Calculated properties

formula & space group & theory & remark & formation energy referenced to the F-43m phases of Fe5ZnO8 and Co5ZnO8 [meV per atom] \\
\hline
Co4FeO8Zn & R3m & PBE+U & doubtful: it includes the strain energy of another functional's geometry & -14.88 \\